First-principles data

[GGA-PBEsol] Al3 As1 P2 (#44), under uniaxial strain of -2.25% in the [001] direction: lowest q = 0 optical phonon frequency ν_opt (minus sign if imaginary) = 106.1 1/cm, average electronic part of the relative permittivity = 8.721
[HSE06@PBE] Al2 Ga2 Ge1 O8 (#8), under uniaxial strain of +2% in the [001] direction: theoretical energy gap = 4.76 eV
[GGA-PBEsol] TaNbP2 (Imm2), +2% biaxial strain in the (100) plane: longest P–neighbour distance in the first coordination sphere = 2.545 Å, εzz (z normal to the (100) plane) = -1.674 %
[GGA-PBEsol] In2 P3 Tl1 (#156): incompressibility = 62 GPa
[GGA-PBE] Co2 Nb1 (#181), at 4.5 gigapascals: magnetic moment per atom = 0.13 μB per atom
[r²SCAN] Mo1 Ta1 (#221) (remark: without LO-TO splitting): ω_max(Γ) = 227 1/cm
[GGA-PBE] ZnCdCo4O8 (F-43m): average electron effective mass = 1.05 m0
[WC] Co1 Mn1 Pd2 (#47): magnetic moment per atom = 1.58 μB per atom
[GGA-PBEsol] CdMnTe2 (Cm), +1.5% uniaxial strain along [100]: largest local magnetic moment (spin contribution) = 4.016 Bohr magnetons, E_strain = 0.744 meV/atom, σ (uniaxial, tension positive) = 0.538 GPa
[GGA-PBEsol] LaBi2FeO6 (R3): V/N = 14.7 A^3/atom
[GGA-PBEsol] Mg2Cd2HgTe5 (R3m): formation energy from the elements = -0.50 eV per atom
[MS2] monoclinic Cr3Se4 (C2/m), -2% uniaxial strain along [010]: theoretical energy gap = 0.00 eV
[r²SCAN] ZrNbN2 (P-3m1): V/N = 11.4 A^3/atom
[RPBE] ScTaO4 (C2/c): theoretical lowest direct bandgap = 3.860 eV
[PET-OMAD-S+D3(BJ) (machine-learned potential)] ordered BaHf0.5Zr0.5O3 (#225), under uniaxial strain of -1.5% in the [110] direction: E_strain = 2.400 meV/atom, σ (uniaxial, tension positive) = -3.632 GPa
[r²SCAN] Ge1 O8 Si2 Ti1 (#71), +2% (100) biaxial strain, out-of-plane dimension fixed: mean NN distance = 1.833 Å, shortest O nearest-neighbour distance = 1.798 Å, longest O–neighbour distance in the first coordination sphere = 2.009 Å